## ZnTe (zinc telluride) (#216), APB on (110), after lateral rigid-body translation from the ideal structure, 2% in-plane biaxial tensile strain
r2SCAN results
normal displacement across the fault (positive for expansion): 0.138 Å

## H loss from CH3NH2* to give CH2NH2* and H* on the Si-terminated (10-11) facet of hexagonal-phase MoSi2
r²SCAN+rVV10//rev-vdW-DF2 results
remark: not checked against measurements; the surface itself rearranges
ΔE_r (each adsorbed species calculated separately): -0.06 eV

## Si(111), with one H on each top Si atom, F atom (in C5H3F6O2; bonded to C; one of 6 alike) of reacted hexafluoroacetylacetone (enol) (turned into C5H3F6O2 (with H from the slab, on Si)), coverage 0.87 per nm²
HSE06 ΔSCF on r²SCAN+rVV10 geometries results
remark: not checked against measurements; other products may be lower
F 1s core-level shift vs. C-bonded F lying 1.34 Å from its non-hydrogen neighbour in gaseous Hhfac: -1.75 eV

## Cu (#225), Ga_Cu at the 60° 1/2⟨110⟩ dislocation, Burgers vector b = 1/2⟨110⟩, ξ = ⟨110⟩, glide on (111), linear defect density of 1 per 7.6 Å
PBEsol results
d_NN(Ga) in the bulk: 2.53 Å
Löwdin atomic charge on Ga (bulk): -1.50 e

## bare monoclinic HfO2(-111), surface Hf atom (bonded to 6 O, and to Cl of the adsorbate; 1.4 Å below the adsorbate-free surface's top heavy atom; one of 4 alike) beside intact adsorbed HfCl4, coverage 0.76 per nm²
PBEsol ΔSCF on r²SCAN+rVV10 geometries results
remark: its lab check passed, but had no case like this; partly dissociated, with a bond stretched by over 18%; its calibration, in a metal, may not carry over; less sure for a transition metal in a compound
Hf 4f7/2 core-electron binding energy (CEBE) from the adsorbate-free substrate's vacuum level on a scale anchored to one measured line: 21.25 eV

## amorphous Ga-Zn oxide (Ga:Zn = 1:1), O atom (of a hydroxyl; neighbours Ga at 1.83 Å (which has 4 O), Zn at 2.03 Å (4 O); H at 0.997 Å; 1.0 Å from the defect) at interstitial H (charge -1; as a hydroxyl; nearest metals Zn at 2.3 Å, Ga at 2.3 Å, Ga at 2.5 Å, Ga at 3.2 Å and Zn at 3.3 Å)
LAK ΔSCF on r²SCAN geometries results
remark: a learned potential made the glass; it may ionize in a larger cell; metals trap two of the electrons, and in HSE06 such forms are almost never as stable as charge +1; includes a lasting rearrangement of the glass; without the cell's charged background, about 0.2 eV higher per unit of positive charge
E_B(O 1s) − ⟨E_B(O 1s, defect-free film)⟩: 0.74 eV

## bare Ru(0001), reaction Ti(NMe2)4 → C8H23N4Ti* + H* (by C-H scission; Ti(NMe2)4 = tetrakis(dimethylamido)titanium), 1.01 nm² cell
r²SCAN+rVV10 results
remark: crowded by its periodic images
Bader partial charge on the reacting Ru atom in the transition-state structure: 0.04 e
Bader partial charge on the reacting C atom in the transition-state structure: 0.22 e
Bader partial charge on the reacting H atom in the transition-state structure: -0.04 e

## anatase cell of 8 TiO2 units in which antimony replaces 2 of the titanium atoms and nitrogen replaces 2 of the oxygen atoms, lowest arrangement found, stress-free, space group Pmm2, the ideal anatase cell's axes a ≤ b, single domain at 0 K and fixed strain
r²SCAN+rVV10 with PBEsol's Born charges and ε∞ results
remark: this method missed its lab check; a very soft mode makes the permittivity uncertain along one axis; functionals disagree over twofold along one direction; functionals disagree on whether it's polar; the cell is polar, so this may be a frozen ferroelectric's response
mean static dielectric constant ε_0: 73.4
static κ along the a axis: 49.0
static permittivity in the b direction: 151
total (ionic + electronic) dielectric constant in the c direction: 20.2